| crystal | case | theory | remark | core-level Si 2p binding-energy shift (relative to the mean line inside the Si without the defect) [eV] |
|---|---|---|---|---|
| atomistic model 3 of SiO2 on the (001) surface of silicon | Si atom (bonded to 1 H at 1.48 Å and 3 Si at 2.32 to 2.33 Å; bonded to the added H; 2.1 Å into the Si from the interface) at a Si vacancy with added 2 H (charge -1; spin moment 1 μB; 3.4 Å into the Si from the interface) in a stack | PBEsol ΔSCF on HSE06 geometries | atoms' shifts narrowly missed their lab check; one small model of the interface; the mean of any spin-split line; the frozen core made Si's shifts 12% too large in test molecules | -0.50 |